Zr2S3 (space group R-3), (11-20) surface, 6.1 Å film by r2SCAN+SOC → density of states N(E) averaged over approximately EF ± 0.2 eV 0.352 states/eV per atom